[r2SCAN+rVV10] CdI2, sheet: E_vac − E_CBM = 3.75 eV
[vdW-DF-C09] VS2 (space group P-3m1): frequency of the lowest Γ-point optical mode (negative values denote imaginary frequencies) = 253.4 cm⁻¹
[MACE-MPA-0 (machine-learned potential)] Sc2PbSnO6 (space group R3): G_Hill = 54.87 GPa, polycrystalline Young's modulus (Hill) = 145.4 GPa, elastic stiffness c11 = 237.1 GPa, elastic stiffness c12 = 121.0 GPa, elastic stiffness c13 = 89.78 GPa, elastic stiffness c33 = 185.6 GPa
[GGA-PBEsol] B2 RuAl, -3% uniaxial deformation along [001]: mass density = 8.153 g/cc, mean nearest-neighbour distance = 2.569 Å, shortest Ru–neighbor distance in the first coordination shell = 2.569 Å, longest Ru bond length in the first coordination shell = 2.569 Å, average transverse strain = 0.989 %; vs observed: unstrained RuAl (B2, Pm-3m): density = 7.95 g/cm³
[GGA-PBE] CaCO3 (space group Pnma), -1% uniaxial strain along [001]: longest Ca bond length in the first coordination shell = 2.396 Å, average transverse strain = 0.364 %
[HSE06 hybrid DFT] Mn2AsCl (space group Cm), cell parameters taken from Mn2PCl: magnetic moment = 0.00 μ_B/atom
[GGA-PBE] Ag3Cu3Al2 (space group Pm): ΔHf = -0.07 eV per atom
[GGA-PBE] HfMoN2 (space group P-6m2): DOS within ~0.2 eV of EF = 0.630 states/eV per atom, Fermi velocity averaged over the Fermi surface = 2.812 10⁵ m/s, ħω_p (directional average) = 3.917 eV, in-plane Drude plasma frequency = 4.132 eV, Drude ħω_p (c-axis component) = 3.450 eV, ρ × λ (directional average) = 9.439 10⁻¹⁶ Ω m²